Calculated properties

When a complex of Te at the As position and C at the As position in CuAu-I ordered InGaAs₂ (chemically ordered alloy, most stable configuration at every charge state) is calculated with DD-r2SCAN (remark: not checked against measurements), the relaxation volume (charge 0) is -15.4 Å³, the slope of the formation energy with tensile biaxial strain in the (001) plane (charge 0) is 53 meV/%, the slope of the formation energy with tensile strain under uniaxial stress along [100] of the tetragonal cell (charge 0, minimum over orientations) is 21 meV/% and the slope of the formation energy with tensile strain under uniaxial stress along [100] of the tetragonal cell (charge 0, maximum over orientations) is 31 meV/%.

When diffusion of the pair of substitutional Al and a vacancy on Hf sites in bulk monoclinic HfO2 (with charge -5) is calculated with r²SCAN (remark: this method missed its lab check; no finite-size charge correction), the migration barrier is 3.16 eV.

We ran r²SCAN on a Ga atom (bonded to 4 O; 4.00 Å from the defect) at an O vacancy with one H 2.5 Å away (charge +1; as H on metal; the missing O was bonded to 3 Ga; the metals nearest to the vacant site are Ga at 1.8 Å, Ga at 2.2 Å, Ga at 2.3 Å, Zn at 2.8 Å and Ga at 3.1 Å) in a-In–Ga–Zn–O with cation ratio In:Ga:Zn = 1:4:1 (remark: such values missed their lab check; a learned potential made the glass) and found that its quadrupole coupling C_Q of ⁷¹Ga is 15.7 MHz and its field-gradient asymmetry η is 0.57.

When Sc on Al's site next to a vacancy of N in wurtzite AlN (space group P63mc) (charge 0, spin 1/2, about Cs symmetry, nucleus: Al with 4 N at 1.86 to 1.90 Å, 3.26 Å from the atom with the most spin, mean of 2 alike) is calculated with r2SCAN on HSE06 geometries (remark: the isotropic part lacks core polarization), the isotropic ²⁷Al hyperfine coupling a is 9.58 MHz and the axial ²⁷Al hyperfine coupling b (A∥ = a + 2b) is 0.80 MHz.

We ran r²SCAN on the •Si≡C3 defect near the SiO₂/4H-SiC(112̄0) interface (0.8 Å into the 4H-SiC from interface 1, total charge 0, reaction: Si-H + H2O → Si-OH + H2) (remark: one path at one site in one model; more than one step, with one saddle converged; the reactants have a lower arrangement; the products have a lower arrangement; only H's modes are counted; not checked against measurements) and found that its zero-point correction to the forward barrier (with hydrogen) is -0.142 eV, its zero-point correction to the forward barrier (with deuterium) is -0.101 eV, its zero-point correction to the reverse barrier (with hydrogen) is -0.085 eV, its zero-point correction to the reverse barrier (with deuterium) is -0.060 eV, its zero-point correction to the reaction energy (with hydrogen) is -0.057 eV and its zero-point correction to the reaction energy (with deuterium) is -0.041 eV.

We ran ωB97M-V//ωB97X-D3(BJ) on the gas-phase reaction Si(CH₃)₃(OCH₃) + CH₃OH → Si(CH₃)₂(OCH₃)₂ + CH₄ and found that its Eckart tunneling factor at the highest transition state (100 °C) is 1.7, its Eckart tunneling factor at the highest transition state (200 °C) is 1.4, its Eckart tunneling factor at the highest transition state (300 °C) is 1.2 and its Eckart tunneling factor at the highest transition state (400 °C) is 1.2.

We ran LAK on r2SCAN geometries on a Ga atom (bonded to 4 O; 3.34 Å from the defect) at interstitial H (charge +1; as a hydroxyl; nearest metals Ga at 2.4 Å, Ga at 2.4 Å, Ga at 2.8 Å, Ga at 3.0 Å and Ga at 3.3 Å) in Ga₂O₃ (amorphous) (remark: such values missed their lab check; a learned potential made the glass) and found that its quadrupole coupling C_Q of ⁷¹Ga is 10.4 MHz.

When an O atom (bonded to 2 Ga and 1 Zn at 1.84 to 2.01 Å) in amorphous In-Ga-Zn oxide (In:Ga:Zn = 1:3:2) (defect-free, quenched sample 6) is calculated with r2SCAN with semicore states (remark: such values missed their lab check; a learned potential made the glass), the quadrupole coupling C_Q of ¹⁷O is 5.55 MHz.

We ran rev-vdW-DF2 on diffusion of the interstitial H along the coincidence interface of NiAl(110) with two sheets of graphene (9:20 interface supercell, layers twisted by 30°, graphene lattice strained 0.8% and -1.2%) (remark: the same calculation in r2SCAN missed its lab check; an idealized interface) and found that its segregation energy from the same defect in bulk NiAl (negative if bound) is -1.08 eV.

We ran r²SCAN on Ge diffusion via vacancies in tantalum nitride (space group No. 187) (N-substitutional, in a pair with V_N, rich limits at Δμi = 0 or zero vacancy formation energy, whichever is reached first, without other compounds) (remark: this method missed its lab check; may not be converged with the cell's size; diffusion in real samples may be far faster) and found that its activation energy of diffusion with equilibrium vacancies (Ta-rich) is 6.71 eV and its activation energy of diffusion with equilibrium vacancies (N-rich) is 9.36 eV.

We ran HSE on a complex of a vacancy on the Ga sublattice and antisite As on the Ga sublattice in zinc-blende gallium arsenide (space group No. 216) (charge 0, spin 1/2, about C1 symmetry, nucleus: As with 3 Ga at 2.41 to 2.45 Å, 3.67 Å from the atom with the most spin) (remark: probably depends on the cell's size; the isotropic part lacks core polarization; in a test radical the isotropic part was over 25% off the all-electron value) and found that its isotropic ⁷⁵As hyperfine coupling a is 106 MHz and its axial ⁷⁵As hyperfine coupling b (A∥ = a + 2b) is 16.0 MHz.

We ran PBEsol ΔSCF on r2SCAN+rVV10 geometries on a surface C atom (bonded to 3 H, and to Si of the adsorbate; 1.1 Å below the adsorbate-free surface's top heavy atom) beside reacted SiCl2 (turned into CH3Cl2Si (with CH3 from the slab, on Si)) on α-cristobalite SiO2(101) with 2.4 OSiMe3 and 2.4 OH per nm² (coverage 0.61 per nm²) (remark: its lab check passed, but had no case like this; one of several forms of this termination; other products may be lower) and found that its core-level C 1s binding energy (from the vacuum level of the adsorbate-free surface, calibrated to one measured line) is 288.97 eV.

When an I atom (bonded to Ti, and to 3 Rh of the surface; one of 3 alike) of intact adsorbed TiI4 on pristine Rh(111) (adsorbed at a surface density of 1.01 × 10¹⁴ per cm²) is calculated with PBEsol ΔSCF on r2SCAN+rVV10 geometries (remark: not checked against measurements; partly dissociated, with a bond stretched by over 18%; at best metastable, as a reacted form is lower), the core-level I 3d5/2 binding-energy shift (relative to I bonded to Ti in gaseous titanium tetraiodide, after adding the adsorbate-free surface's work function) is -0.94 eV.

When an N vacancy with added F (charge +2; 1.4 Å into the Al0.25Ga0.75N from the interface at the Ga face (0001) of Al0.25Ga0.75N; nearest its centre are F at 0.0 Å, Al at 1.9 Å and Ga at 2.3 Å) in a stack of Al₂O₃/Al₀.₂₅Ga₀.₇₅N(0001) stack is calculated with PBEsol on HSE06 geometries (remark: atoms' shifts narrowly missed their lab check; one small model of the interface; the glass has partly ordered), the initial-state Al 2p binding-energy shift caused by the defect (one atom 1.9 Å from the defect's centre) is 1.31 eV, the initial-state Ga 2p binding-energy shift caused by the defect (one atom 2.3 Å from the defect's centre) is 1.50 eV, the initial-state Ga 2p binding-energy shift caused by the defect (one atom 2.4 Å from the defect's centre) is 1.61 eV, the initial-state Ga 2p binding-energy shift caused by the defect (one atom 2.5 Å from the defect's centre) is 1.45 eV, the initial-state O 1s binding-energy shift caused by the defect (one atom 2.7 Å from the defect's centre) is 0.76 eV and the initial-state O 1s binding-energy shift caused by the defect (one atom 2.9 Å from the defect's centre) is 1.17 eV.

When an O atom (in a molecule with no bond to the surface; bonded to C and Si; accepting an H bond from O; one of 3 alike) of intact adsorbed SiPh(OMe)3 on hydroxylated α-Al₂O₃(0001) surface with 15.3 bridging OH groups per nm² (adsorbed at a surface density of 0.73 × 10¹⁴ per cm²) is calculated with r2SCAN+rVV10, the bond length O-C is 1.43 Å, the bond length O-Si is 1.64 Å, the hydrogen-bond length from H to its acceptor (accepted from O) is 2.10 Å and the height above the adsorbate-free surface's top heavy atom is 2.8 Å.

We ran HSE on W on Ga's site in wurtzite GaN (space group P63mc) (charge +1, spin 1, about C3v symmetry, nucleus: N with 1 W at 1.98 Å and 3 Ga at 1.98 to 1.99 Å, 1.98 Å from the atom with the most spin, mean of 3 alike) and found that its isotropic ¹⁴N hyperfine coupling a is -2.75 MHz, its axial ¹⁴N hyperfine coupling b (A∥ = a + 2b) is 0.74 MHz, its quadrupole coupling eQVzz/h of ¹⁴N is -0.65 MHz, its field-gradient asymmetry η is 0.46, its net spin on the atom (in its Voronoi cell) is 0.070 electrons and its net s spin on the atom (in its PAW sphere) is -0.002 electrons.

We ran LAK on r2SCAN geometries on a Zn atom (bonded to 4 O at 1.97 to 2.06 Å) in amorphous In-Zn oxide (In:Zn = 1:5) (defect-free, quenched sample 6) (remark: such values missed their lab check; a learned potential made the glass) and found that its quadrupole coupling C_Q of ⁶⁷Zn is 21.2 MHz.

We ran all-electron r2SCAN ΔSCF on r2SCAN+rVV10 geometries on an F atom (bonded to Nb; F-Nb 1.87 Å; one of 2 alike) of gaseous niobium pentafluoride (NbF5) (isolated molecule) (remark: its lab check passed, but lacked some of these elements) and found that its core-level F 1s binding-energy shift (relative to F bonded to H in gaseous HF) is -1.85 eV.

When B on Si's site with added H near the interface of pseudomorphic Si0.75Ge0.25 on Si(001) (in the silicon, 0.7 Å away from interface 1) is calculated with HSE (remark: one site in one model; the passivant doesn't stay bonded at the defect; this method missed its lab check), the isotropic H-1 hyperfine coupling of the atom with the most spin (charge state -1) is 488.9 MHz.

We ran transition-state theory with Eckart tunneling on ωB97M-V//ωB97X-D3(BJ) on the gas-phase protolysis MoH2Cp2 + HN(CH3)2 → MoH(N(CH3)2)Cp2 + H2 (remark: this method missed its lab check on rates) and found that its log10 of the reaction probability per collision (100 °C, high-pressure limit) is -44.3, its log10 of the reaction probability per collision (200 °C, high-pressure limit) is -36.1, its log10 of the reaction probability per collision (300 °C, high-pressure limit) is -30.8 and its log10 of the reaction probability per collision (400 °C, high-pressure limit) is -27.0.

We ran r²SCAN on interstitial H in amorphous In-Ge oxide (In:Ge = 5:1) (charge -1, with H bonded to In at 1.80 Å, In at 1.94 Å, and 2.30 Å from the nearest O) (remark: a learned potential made the glass; this method's wavenumbers just missed their lab check) and found that its highest harmonic wavenumber of H is 1653 cm-1 and its Bader charge of H is -0.43 e.

We ran r2SCAN+rVV10 on rescaled r2SCAN geometries on I at a vacancy trap on the Ti sublattice of titanium carbide (space group No. 225) (remark: not checked against measurements; the small cell strains the interstitial, raising its energy; the lone vacancy reconstructs, with host C displaced off the lattice sites) and found that its log10 of the vacancies per host atom needed to trap half of the I (100 °C) is -83.3, its log10 of the vacancies per host atom needed to trap half of the I (400 °C) is -45.6 and its log10 of the vacancies per host atom needed to trap half of the I (800 °C) is -28.1.

When the Mn_Co-O_i pair in cobalt (space group No. 225) (108-site supercell, 3.09 Å separation, 3 shared host neighbours, O coordinated by 6 Co, parallel moments) is calculated with r²SCAN, the shortest O-Co distance is 1.92 Å.

We ran rev-vdW-DF2 on the splitting of surface-bound Ta(CH₃)₃Cl₂ into adsorbed Ta(CH₃)₃Cl and one chlorine adatom on the silicon-terminated (101̄2) face of TaSi₂ precovered with 13.8 hydrogen atoms per square nanometer (lateral cell area: 1.53 nm²) (remark: the surface itself rearranges) and found that its Ta-Cl distance in the transition state (breaking bond) is 3.36 Å, its magnitude of the transition state's imaginary frequency (rigid slab) is 23 cm-1, its net Bader charge on the adsorbate in the transition state is -0.24 e and its zero-point correction to the forward barrier is -0.04 eV.

When a Ga atom (bonded to 4 O; 3.21 Å from the defect) at an O vacancy holding two H (charge +2; as one H on metal and a hydroxyl; the missing O was bonded to 2 Ga and 1 Zn; nearest metals Ga at 1.7 Å, Ga at 1.9 Å, Zn at 2.3 Å, Zn at 2.7 Å and Ga at 3.4 Å) in amorphous Ga-Zn oxide (Ga:Zn = 1:1) is calculated with r²SCAN (remark: not checked against measurements; a learned potential made the glass; without the cell's charged background, about 0.2 eV higher per unit of positive charge; with the core hole its sign may differ), the initial-state Ga 1s binding-energy shift (relative to its element's mean in the defect-free film) is -0.01 eV and the initial-state Ga 1s binding-energy shift (relative to the same atom without the defect) is -0.02 eV.

We ran TASK on r2SCAN+rVV10 geometries on an MFM capacitor at V = 0 (film: Pca21 HfO₂ (001), both electrodes: TiN (111) with Ti termination) (8 cation planes thick, rock-salt TiN strained to fit the film, abrupt single-domain model, polarization counted from cubic fluorite, with 1/2 O removed and 1/2 N added for each outermost cation at its top interface) (remark: not checked against measurements; a band edge is near the Fermi level in r2SCAN+rVV10, so carriers may spill into the film; electrons in the film probably pin an interface's barrier) and found that its difference between the polarities in the two interfaces' mean electron barrier (polarized up minus down) is -0.97 eV.

We ran ωB97M-V/SMD//B3LYP-D4 on the intermediate in the aqueous cleavage of the Si-N bond of Si(OH)₃-NHSiH₃ (a cluster model of silicon nitride) by H₃PO₄ (no further explicit waters, etchant at 1 mol/L, associative path; at this point: adduct) and found that its Si-N Wiberg bond order (bond to the leaving group) is 0.42, its intrinsic atomic orbital charge on the central Si is 1.86 e and its intrinsic atomic orbital charge on the leaving N is -0.94 e.

When interstitial Li in MgZnO2 (space group Pmc21) (an ordered alloy) is calculated with r²SCAN, the Bader charge of the Li atom (defect charge +1) is 0.88 e.

We ran HSE on Si on Al's site with added H near the interface of amorphous Al2O3 on amorphous InGaZnO4 (0.9 Å into the amorphous Al2O3 from interface 1) (remark: one site in one model; the passivant doesn't stay bonded at the defect) and found that its net spin moment (charge state +2) is 0.00 μB.

When a complex of N at the O position and C at the O position in monoclinic zirconia (space group No. 14) (charge 0, spin 1/2, on the O site with 4 Zr at a mean 2.21 Å and the O site with 3 Zr at a mean 2.09 Å, about C1 symmetry, nucleus: Zr with 5 O at 2.05 to 2.20 Å, 1 N at 2.11 Å and 1 C at 2.17 Å, 2.11 Å from the atom with the most spin) is calculated with PBEsol on HSE06 geometries (remark: this charge is never the stable one; the isotropic part lacks core polarization), the axial ⁹¹Zr hyperfine coupling b (A∥ = a + 2b) is 0.69 MHz.

When an O atom (bonded to 4 Zn at 1.92 to 2.00 Å) in amorphous In-Zn oxide (In:Zn = 1:2) (defect-free, quenched sample 3) is calculated with LAK on r2SCAN geometries (remark: such values missed their lab check; a learned potential made the glass), the quadrupole coupling C_Q of ¹⁷O is 0.64 MHz.

When the reaction Si-Si + CH3OH → Si-OCH3 + H-Si of one molecule with one Si-Si bond in amorphous hydrogenated silicon carbide (a-SiC:H) containing 42 at.% hydrogen (Si₄₀C₄₄H₆₀ model) (at a 2.47 Å bond chosen as representative, where the Si under attack is bound to 3 C and 1 Si and the departing Si to 3 C and 1 Si, the latter's back bonds at 101°, 110° and 119° to the bond) is calculated with r2SCAN+rVV10 (remark: not checked against measurements; the glass is a bond-switching model), the energy of the molecule beside the bond before it reacts (relative to the free gas and the empty glass) is 1.96 eV.